{"compound": "Zn₂CuRu(110) slab", "space_group": "No. 225", "system": "slab thickness = 4.2 Å", "method": "N12", "vacuum work function [eV]": 4.06}
{"compound": "L12 Pd₃V", "system": "substitutional La on the vanadium site (La(V)), site fraction 1/8", "method": "DFT (PBEsol)", "remark": "doubtful", "cell spin magnetic moment [μ_B]": 8.059}
{"compound": "ZnRh₅", "system": "slab model of the (101) surface, thickness ≈ 10 Å, indexed as {331} in the underlying cubic cell, Pt substituted for the outermost Rh", "method": "HSE06 hybrid DFT", "near-Fermi-level density of states (DOS, window half-width ≈ 0.2 eV) [states/eV per atom]": 0.709}
{"compound": "IrCo6Ni", "space_group": "P-6m2", "system": "neutral O interstitial, 24-atom cell", "method": "DFT (PBEsol)", "maximum host-atom displacement [Å]": 0.299}
{"compound": "Ni₂LaO₄", "space_group": "No. 15", "system": "substitutional Ba on the La site (Ba(La)), site fraction 1/4", "method": "N12", "cell spin magnetic moment [μ_B]": 5, "largest atomic spin magnetic moment [μ_B]": 0.477}
{"compound": "Mo₂WTaN₄", "space_group": "No. 5", "system": "neutral W-on-Mo antisite defect (W(Mo)) (site 2 of 2), cell size N_atoms = 24", "method": "DFT (PBEsol)", "near-Fermi-level density of states (DOS, window half-width ≈ 0.4 eV) [states/eV per atom]": 0.494}
{"compound": "Sc4GaN5", "space_group": "Immm", "method": "DFT (PBEsol)", "lowest zone-center optical phonon frequency (negative if imaginary) [1/cm]": 87.49}
{"compound": "CdI2-type zirconium ditelluride", "system": "substitutional Sc on the Zr site (Sc(Zr)), site fraction 1/9", "method": "OFR2", "near-Fermi-level density of states (DOS, window half-width ≈ 0.4 eV) [states/eV per atom]": 0.246}
{"compound": "OsV", "space_group": "No. 221", "system": "neutral vacancy on the vanadium sublattice (v(V)), cell size N_atoms = 32", "method": "SCAN+rVV10", "near-Fermi-level density of states (DOS, window half-width ≈ 0.4 eV) [states/eV per atom]": 0.990}
{"compound": "Sc3AsSe2", "space_group": "C2/m", "system": "(010) surface, 11.5 Å film", "method": "r2SCAN meta-GGA", "vacuum work function [eV]": 3.44}
{"compound": "4H-lead iodide", "system": "two-dimensional crystal, 4-layer", "method": "r2SCAN+D3(BJ)", "cleavage energy Ecl [J/m²]": 0.17}
{"compound": "MoMnSc₂O₆", "space_group": "No. 146", "method": "DFT (PBEsol)", "remark": "doubtful", "refractive index at a wavelength of 589 nm": 1.349, "refractive index at a wavelength of 193 nm": 2.373}
{"compound": "Au₄VHf", "space_group": "No. 123", "method": "DFT-LDA", "net spin moment [μB/atom]": 0.27}
{"compound": "Cu2AgInTiSe4", "space_group": "P-42m", "method": "rMS-RPBEl", "remark": "doubtful: the cell and its end members may not have kept one structure", "Ag₃InTiSe₄–Cu₃InTiSe₄ mixing energy (P-43m endmembers as reference) [meV atom⁻¹]": -20.50}
{"compound": "Al₈Mo₂Ti", "space_group": "No. 8", "system": "substitutional Fe on the Mo site (Fe(Mo)) (next to 12 Al), site fraction 1/10", "method": "r2SCAN meta-GGA", "lattice constant a [Å]": 9.208, "length of lattice vector b [Å]": 3.714, "c lattice constant [Å]": 9.940, "⟨d⟩ from the doped site to its 12 NNs [Å]": 2.760, "per-atom volume change ΔV/V0 [%]": -0.286}
{"compound": "KHS", "space_group": "R3m", "system": "(11-20) surface, 9.8 Å film", "method": "HSE06 hybrid DFT", "computed band-gap energy [eV]": 4.08}
{"compound": "FeRbS₂", "space_group": "No. 12", "system": "substitutional Cl on the S site (Cl(S)) (2-fold site), site fraction 1/20", "method": "HSE06 hybrid DFT", "cell spin magnetic moment [μ_B]": 1, "largest atomic spin magnetic moment [μ_B]": 3.512}
{"compound": "LaMg₃", "system": "slab model of the (0001) surface, t ≈ 8 Å, outermost La atoms replaced with Ca", "method": "DFT (PBEsol)", "mean distance to the closest neighbouring atom [Å]": 3.239, "height difference Δz between the highest and lowest atoms [Å]": 5.385, "shortest interatomic distance between a substituted site and the remainder of the film [Å]": 3.369}
{"compound": "SnSc₂N(11-20) slab", "space_group": "No. 166", "system": "slab thickness = 8.2 Å", "method": "HSE06 hybrid DFT", "computed band-gap energy [eV]": 0.00}
{"compound": "BaB2SnO6", "space_group": "R-3", "system": "Nb substituting for Sn, 1 in 4", "method": "HSE06 hybrid DFT", "computed max. energy gap near EF [eV]": 3.488, "computed E_gap (HOMO-LUMO) [eV]": 2.143, "cell spin magnetic moment [μ_B]": 1, "largest atomic spin magnetic moment [μ_B]": 0.786}
{"compound": "ordered Mg₀.₂₅Hg₀.₇₅Te", "space_group": "No. 31", "system": "neutral vacancy on the Te sublattice (V(Te)) (site 3 of 3), relative to the pure elements, supercell of 32 atoms", "method": "rVV10", "remark": "doubtful: it includes the strain energy of another functional's geometry", "energy of formation [eV]": 1.02}
{"compound": "Co₂Fe₃(110) slab", "space_group": "No. 123", "system": "slab thickness = 7.9 Å", "method": "GAM", "remark": "doubtful: it includes the strain energy of another functional's geometry", "surface energy σ [J/m²]": 2.55}
{"compound": "Al₃BNP₃", "space_group": "No. 1", "method": "DFT-LDA", "computed band-gap energy [eV]": 0.18}
{"compound": "FeMn₂Ge", "space_group": "No. 216", "method": "LDA+SOC", "remark": "doubtful", "net spin moment [μB/atom]": 0.51}